Computed values

Calculations on rhombohedral Ag5 Pd3 [#166] with rev-vdW-DF2 yield an E_form of -0.1 eV/atom.
With r2SCAN meta-GGA, we obtain for Sc2GeS [R-3m] an E_form of -1.5 eV/atom.
With r2SCAN meta-GGA, we obtain for orthorhombic In3 Pt4 Sr2 [#64] an E_form of -0.8 eV/atom.
Calculations on Y3SiN2 [Pmma] (no spin) with r2SCAN meta-GGA yield an E_form of -1.5 eV/atom.